Q: What does HSE06 give for iron substituting for gallium adjacent to lithium substituting for gallium in GaN (charge 0, spin 5/2, about C1 symmetry, nucleus: Ga with 4 N at 1.93 to 1.95 Å, 5.54 Å from the atom with the most spin) (remark: the ground state is unsure; may be spin-contaminated; the isotropic part lacks core polarization)?
A: The Fermi contact term for ⁶⁹Ga is -19.6 MHz and the dipolar hyperfine coupling T(⁶⁹Ga) (A∥ = A_iso + 2T) is 0.20 MHz.